Computed values

We ran transition-state theory on optB88-vdW//r2SCAN+rVV10 on the reaction [C2H3O2]* + Hf(NMe2)4 → NMe2* + [C2H3O2]Hf(NMe2)3* (Hf(NMe2)4 = tetrakis(dimethylamido)hafnium) at a full inhibitor layer of acetic acid (bound by AcOH + OH* → C2H3O2* + H2O; 4.1 per nm²) on a-TiO2 slab with 4.1 surface OH per nm² (1.46 nm² surface unit cell, gas-phase pressure of 10 Pa) (remark: not checked against measurements; a higher saddle may lie on the way; an unconfirmed saddle; in the adsorbed product the ligand only bridges to the surface; one patch of a glass that a learned potential made; the product can fall back, so it assumes a further step that takes 1 s; with estimated vibrations) and found that its base-10 logarithm of the per-site net rate in s⁻¹ at 150 °C, assuming no competing reactions is -8.4, its base-10 logarithm of the per-site net rate in s⁻¹ at 250 °C, assuming no competing reactions is -10.3 and its base-10 logarithm of the per-site net rate in s⁻¹ at 350 °C, assuming no competing reactions is -11.6.
When O-site Se in periclase (MgO) is calculated with HSE06 (remark: the host's gap may be too narrow), the transition level ε(+1/0) measured from the VBM is 1.05 eV and the donor ionization energy (+1/0) is 5.49 eV.
When a freestanding (112)-oriented tetragonal Hf0.5Zr0.5O2 (P42/nmc) thin film with a thickness of 8 cation layers (top and bottom each with 1 NH instead of O per 37 Å² cell, alternating atomic layers of Hf and Zr, (hkl) in the 3.6 × 3.6 × 5.2 Å setting) is calculated with r2SCAN+rVV10 (remark: not checked against measurements; it may have no barrier to the lower form; sensitive to the arrangement of H; only metastable; the k-mesh can miss a band edge), the bulk-referenced EA on the higher-vacuum-level side of the slab is 2.42 eV and the electron affinity from the bulk CBM at the surface with the lower vacuum level is 1.72 eV.
When a surface S atom (bonded to H and 3 Zn; 2.2 Å below the surface's top heavy atom; one of 2 alike) of zinc-blende ZnS(110), with one H2S for each top Zn, a third of them split into SH and H is calculated with r2SCAN on r2SCAN+rVV10 geometries (remark: the surface is metastable, as it has a lower form), the ground-state q_Bader(S) is -0.51 e and the atoms-in-molecules (AIM) charge on S with the core vacancy present and its charge counted is -0.38 e.
We ran a mean-field microkinetic model on RPBE//rev-vdW-DF2 (worse than guessing on published processes) on thermal ALD of TaSi2 on Si-terminated TaSi2(10-12) from TaF5, then SiH3CH3 (doses: 10 Pa for 2 s then 100 Pa for 10 s, with 5 s purges) (remark: this model missed its lab check; some by-products' volatility is assumed; saturation is unsure, as dense layers rebuild the surface; no growth of TaSi2, with solid TaC favoured; that may be false, as this functional puts deposition too far uphill; not yet steady) and found that its net areal density of Si atoms added per cycle at 200 °C is 0.0076 atoms/nm² and its net areal density of Ta atoms added per cycle at 200 °C is 0.00 atoms/nm².
When the reaction 2 Ru(dmbd)(CO)3(g) + 3 SiH2I2(g) → Ru2Si3(s) + 6 C2H2(g) + 6 CO(g) + 7 H2(g) + 3 I2(g) (dmbd: 2,3-dimethylbutadiene) is calculated with CCSD(T) with measured sublimation enthalpies and rev-vdW-DF2's formation energy of the solid, the reaction enthalpy at 298 K is 17.70 eV.
When an F atom (in C2F3O2; bonded to C; one of 3 alike) of the adsorbed product of the step OH* + CF3COOH → O2CCF3* + H2O on (101)-oriented α-cristobalite SiO2 with a single-silanol surface concentration of 4.9 × 10¹⁴ cm⁻² (surface concentration Γ = 0.61 nm⁻²) is calculated with r2SCAN+rVV10 (remark: the product may have lower forms), the internuclear distance of the fluorine-carbon bond is 1.33 Å and the z − z(top heavy atom of the adsorbate-free surface) is 2.5 Å.
When As substituting for Si at the (111) twin boundary in MnP-type NiSi (substituting on the most open Si site, one solute atom per 1.14 nm²) is calculated with r2SCAN (remark: not checked against measurements), the segregation energy relative to a substitutional site in bulk NiSi (negative = favorable segregation) is -0.22 eV.